We ran r2SCAN+D3(BJ) on Se substituting for O (site 2 of 4) in Bi2Al4O9 (space group Pbam) (1 in 18) and found that its calculated widest DOS gap near the Fermi level E_F is 2.349 eV and its calculated occupied-unoccupied gap is 2.349 eV.
We ran LDA on a neutral Al vacancy (8-fold site) in Rh2NiAl3 (space group P4/mmm) (24-atom cell, from the pure elements) (remark: doubtful: it includes the strain energy of another functional's geometry) and found that its E_form is 2.99 eV.